Simulation summary

Crystal	Symmetry	Case	Method	Remark	Result	measured
CuCoNi2Al4	Pmmm	+2% uniaxial strain along [010]	PBE	-	DOS near EF (about ±0.2 eV) 0.463 states/eV per atom	-
Hf3Zr3Al2N2	Amm2	+1.2% biaxial strain in the (100) plane	PBE	-	DOS near EF (about ±0.2 eV) 0.517 states/eV per atom	-
MoIr3	P63/mmc	-	AM05	doubtful	DOS near EF (about ±0.2 eV) 0.688 states/eV per atom	-
rutile MoO2	#136	-	PBEsol	-	DOS near EF (about ±0.2 eV) 0.535 states/eV per atom; spin polarization around the Fermi energy 31.56 %; largest atomic spin magnetic moment 1.651 Bohr magnetons	-
Al3NiPt	#156	-	SCAN	-	DOS near EF (about ±0.2 eV) 0.197 states/eV per atom	-
hexagonal close-packed K	-	-	PBEsol	-	DOS near EF (about ±0.2 eV) 0.735 states/eV per atom; average Fermi velocity 7.929 10⁵ m/s; modulus of rigidity (Hill average) 1.34 GPa; Hill-averaged Young's modulus 3.58 GPa; total energy with respect to the body-centered cubic phase 2.11 meV per atom; Poisson's ratio (Hill) 0.339	K (bcc, Im-3m): shear modulus 1.3 GPa, Poisson's ratio 0.35; K (phase not stated): Young's modulus 3.54 GPa (90 K, low reliability)
Pt3Co3Fe2	#115	-2.4% strain applied along the [001] axis	PBE	-	DOS near EF (about ±0.2 eV) 0.792 states/eV per atom; spin polarization around the Fermi energy -49.95 %; largest atomic spin magnetic moment 2.981 Bohr magnetons; E_strained − E_unstrained 3.787 meV per atom; axial stress under uniaxial loading (tensile positive) -3.856 GPa	-
stannite SnCoCu2Se4	-	biaxial ε∥ = -1.2%, (110) plane	PBEsol	-	DOS near EF (about ±0.2 eV) 0.516 states/eV per atom; spin polarization around the Fermi energy -37.47 %; largest atomic spin magnetic moment 1.725 Bohr magnetons; E_strained − E_unstrained 2.174 meV per atom; average in-plane normal stress (+ tensile, − compressive) -1.144 GPa	-
VScAs3I3	#6	biaxial ε∥ = -1.2%, (001) plane	PBE+D3(BJ)	-	DOS near EF (about ±0.2 eV) 0.447 states/eV per atom; spin polarization around the Fermi energy 64.89 %; largest atomic spin magnetic moment 1.999 Bohr magnetons; E_strained − E_unstrained 1.849 meV per atom; average in-plane normal stress (+ tensile, − compressive) -0.897 GPa	-
NiCo2Si6	#164	+2.4% (11-20) biaxial strain, out-of-plane dimension fixed	LDA	-	DOS near EF (about ±0.2 eV) 0.273 states/eV per atom	-
TaVC2	R-3m	-	RPBE	-	DOS near EF (about ±0.2 eV) 0.414 states/eV per atom; average Fermi velocity 4.860 10⁵ m/s	-
Al2YBN4	#156	-	LDA	-	DOS near EF (about ±0.2 eV) 0.159 states/eV per atom	-